DFT results

TiN (100), bare, reaction AlHMe2 → C2H6Al* + H* (by C-H scission, on the surface's metal atoms; AlHMe2 = hydridodimethylaluminium) at a full inhibitor layer of aniline (bound by aniline → C6H6N* + ½ H2; 4.5 per nm²), 1.78 nm² periodic slab model / r2SCAN+rVV10 (remark: not checked against measurements; other bonds change too) / ΔE, separated reactants → adsorbed products 0.63 eV